Computed values

We ran GGA-PBEsol on a slab model of the (11-20) surface of Ba5Sr2 (approximately 10 Å thick, {110} in cubic notation, with lanthanum replacing the outermost barium) and found that its mean NN distance is 3.521 Å, its distance between the outermost atomic planes is 6.243 Å and its substituent–host NN distance in the slab is 3.490 Å.

We ran GGA-PBEsol on tetragonal Ag3Te2(101) surface (P-42_1m) (8.3 Å thin film) and found that its mean NN distance is 2.709 Å, its geometric slab thickness excluding atomic radii is 7.130 Å and its shortest interatomic distance is 2.687 Å.

We ran r²SCAN on tetragonal YAg2Al2(110) surface (P4/nmm) (6.4 Å thin film) and found that its mean NN distance is 2.667 Å, its geometric slab thickness excluding atomic radii is 4.413 Å and its shortest interatomic distance is 2.488 Å.

When tetragonal CaPd2PAs(100) surface (I4mm) (4.2 Å thin film) is calculated with r²SCAN, the mean NN distance is 2.458 Å, the geometric slab thickness excluding atomic radii is 2.791 Å and the shortest interatomic distance is 2.331 Å.

When CuAl2-type Cr2B(101) surface (8.1 Å thin film) is calculated with r²SCAN, the mean NN distance is 2.104 Å, the geometric slab thickness excluding atomic radii is 6.707 Å and the shortest interatomic distance is 1.988 Å.

We ran GGA-PBEsol on cubic RuFeAl2(110) surface (Fm-3m) (6.2 Å thin film) and found that its mean NN distance is 2.508 Å, its geometric slab thickness excluding atomic radii is 4.258 Å and its shortest interatomic distance is 2.474 Å.

When the (11-20) surface of Y2SnN (P63/mmc) (8.7 Å film) is calculated with r²SCAN, the mean NN distance is 2.496 Å, the geometric slab thickness excluding atomic radii is 7.212 Å and the shortest interatomic distance is 2.232 Å.

We ran GGA-PBEsol on the (010) surface of Zr2VCN2 (Imm2) (4.5 Å film) and found that its mean NN distance is 2.102 Å, its geometric slab thickness excluding atomic radii is 2.427 Å and its shortest interatomic distance is 1.992 Å.